First-principles data

Formula & Symmetry & Case & Functional & Remark & Result \\
\hline
monoclinic Ba₂Bi₂S₅(110) slab & C2/m, #12 & t_film = 9.7 Å & LDA & - & calculated minimum direct band gap 1.393 eV \\
AgTeF6 & Fm-3m & neutral F vacancy, 32-atom cell, from the pure elements & HSE06 & doubtful: it includes the strain energy of another functional's geometry & E_form 1.12 eV \\
tetragonal Fe₁₃Ir₃ & P4/mmm, #123 & - & PET-OMat-S (machine-learned potential) & - & isotropic shear modulus μ (Hill approximation) 86.88 GPa; Young's modulus (Voigt–Reuss–Hill average) 221.2 GPa; c11 237.0 GPa; c12 125.6 GPa; c13 123.6 GPa; c33 243.7 GPa \\
rhombohedral Sc₇NiI₁₂ & R3̄, #148 & neutral scandium monovacancy (10-fold site), calculated in a cell of 40 atoms & r2SCAN+rVV10 & - & total spin magnetic moment of the cell 1 Bohr magnetons; largest local spin magnetic moment μ_spin 0.508 Bohr magnetons \\
orthorhombic TiNbMo₅ & Fmm2, #42 & chromium replacing molybdenum (site 4 of 5), 5% Cr doping & PBEsol & - & N(E) within ~0.4 eV of E_F 0.828 states/eV per atom \\
rhombohedral RbPt₂S₃ & R3̄m, #166 & - & PET-OMat-S+D3(BJ) (machine-learned potential) & - & bulk modulus K 36 GPa \\
tetragonal Ti₄FeRh & P4/mmm, #123 & - & HSE06 & doubtful: it includes the strain energy of another functional's geometry & E_f -0.34 eV per atom \\
Mg5Ga2 & C2/c & Zn substituting for Ga, 1 in 8 & PBEsol & - & unit-cell parameter a 9.148 angstrom; unit-cell edge length b 13.55 angstrom; lattice parameter c 5.973 angstrom; ⟨d⟩ from the doped site to its 10 NNs 2.888 angstrom; ΔV/V (per-atom volumes) -0.222 % \\
orthorhombic PdAg₂(001) slab & Pnma, #62 & t_film = 18.1 Å & r2SCAN & - & N(E) within ~0.2 eV of E_F 0.304 states/eV per atom \\
YU3Bi4 & Pm-3m & - & HSE06 & - & volume 33.8 Å^3/atom \\
tetragonal LaTa₂Ru₃ & P4/mmm, #123 & - & TM & doubtful: it includes the strain energy of another functional's geometry & E_f -0.29 eV per atom \\
Ca6InO8 & Fm-3m & neutral B interstitial, 30-atom cell & r2SCAN & doubtful: the average over energy may be far from the value at the Fermi level itself, and can even change the other way & N(E) within ~0.4 eV of E_F 0.086 states/eV per atom \\
rhombohedral LaYSeS(112̄0) slab & R3m, #160 & t_film = 12.1 Å & LDA & doubtful: it includes the strain energy of another functional's geometry & surface energy 1.17 J/m² \\
orthorhombic Ba₆Al₃InO₁₂ & Amm2, #38 & - & r2SCAN & - & average distance from Al to its 5 nearest neighbors 1.935 angstrom \\
RbCl2F & Cm & O substituting for F, 1 in 9 & HSE06 & - & substitutional energy 2.77 eV \\
beta-SnB₄O₇ & - & gallium replacing boron (site 1 of 2), 1 of 16 replaced & WC & doubtful: it includes the strain energy of another functional's geometry & substitutional energy 3.10 eV \\
orthorhombic Cu₂O₃(010) slab & Fdd2, #43 & t_film = 5.9 Å & r2SCAN & - & surface energy 1.33 J/m² \\
monoclinic Na₂ZnGeO₄ & Pc, #7 & neutral sodium monovacancy (site 2 of 2), calculated in a cell of 32 atoms & DD-PBE0 & - & calculated widest gap in the density of states around E_F 4.326 eV; calculated highest occupied to lowest unoccupied eigenvalue gap 1.543 eV; total spin magnetic moment of the cell 1 Bohr magnetons; largest local spin magnetic moment μ_spin 0.625 Bohr magnetons \\
monoclinic Ba₂Zr₃O₈ & C2/m, #12 & - & HSEsol & - & calculated minimum direct band gap 5.660 eV \\
tetragonal Y₃Pd₂Al(110) slab & P4/mmm, #123 & t_film = 9.8 Å & PBEsol & - & surface energy 1.16 J/m² \\
trigonal Hf₆CN & P3̄1c, #163 & titanium replacing hafnium, 1 of 24 replaced & r2SCAN & - & unit-cell parameter a 5.595 angstrom; lattice parameter c 10.41 angstrom; ⟨d⟩ from the doped site to its 2 NNs 2.143 angstrom; ΔV/V (per-atom volumes) -0.815 % \\
orthorhombic Ba₃Au₃Ag₂ & Cmcm, #63 & - & PBEsol & - & volume 27.8 Å^3/atom \\
cubic NaAu₃HfTe₄ & P4̄3m, #215 & neutral sodium monovacancy, calculated in a cell of 36 atoms & r2SCAN & - & mean outward NN displacement Δr around the defect -0.197 angstrom; largest atomic shift in the host crystal 0.197 angstrom \\
trigonal Ti₂N(112̄0) slab & P3̄1m, #162 & t_film = 10.2 Å & HSE06 & - & N(E) within ~0.2 eV of E_F 0.528 states/eV per atom \\
Co6HfZr2Si6 & I4/mmm & Ni substituting for Co (site 2 of 2), 16.7% Ni & PBEsol & - & N(E) within ~0.4 eV of E_F 0.592 states/eV per atom; spin polarization near the Fermi level 0.63 %; total spin magnetic moment of the cell 0.380 Bohr magnetons; largest local spin magnetic moment μ_spin 0.258 Bohr magnetons \\
Pd6Au5In & Immm & neutral Pd vacancy (next to 7 Au, 1 In and 4 Pd), 36-atom cell, from the pure elements & PBEsol & - & E_form 1.13 eV \\
tetragonal K₂HF & P4/mmm, #123 & - & r2SCAN & - & unit-cell parameter a 3.851 angstrom; lattice parameter c 5.437 angstrom \\
Pd3Ni3Sn2 & Pmmm & neutral Pd vacancy (next to 6 Ni, 2 Pd and 4 Sn), 32-atom cell & GAM & - & N(E) within ~0.4 eV of E_F 0.770 states/eV per atom \\
Hf4CN3 & C2/m & neutral N-on-C antisite, 48-atom cell, from the pure elements & r2SCAN & - & E_form -1.41 eV \\
tetragonal MgTaPt₂(110) slab & P4/mmm, #123 & t_film = 8.1 Å & r2SCAN+SOC & doubtful: it includes the strain energy of another functional's geometry & surface energy 2.08 J/m² \\
CaMg4Au2 & P42/mnm & - & PBEsol & - & bulk modulus K 54 GPa \\
rhombohedral CsRb₂K₂LiBi₂ & R3̄m, #166 & - & PBEsol & doubtful: the gap is so narrow that the bands may be inverted & CBM effective mass 0.09 mₑ \\